DFT results

Crystal  Space group  Method  Result
SnGeO2  Pc  r2SCAN+rVV10  mean distance from Ge to its 3 nearest neighbours 1.919 Å; mean distance from Sn to its 3 nearest neighbours 2.142 Å
Ge2Si7C3  Cm  DFT-r2SCAN  mean distance from Ge to its 3 nearest neighbours 2.172 Å
Ba2GeP2  P21/c  DFT-r2SCAN  mean distance from Ge to its 3 nearest neighbours 2.341 Å